Q: What does r2SCAN+rVV10 give for a single H adatom on monolayer MoS$_2$?
A: The distance to the nearest S atom (at its lowest site) is 1.39 Å, the height above the clean surface's outermost atom (at its lowest site) is 1.12 Å, the Bader charge (at its lowest site) is 0.03 e and the magnitude of its Hirshfeld spin moment (at its lowest site) is 0.08 μB.